## Ba2Pd6GaAs in R-3m
DFT (r2SCAN) results
E_form: -0.72 eV atom⁻¹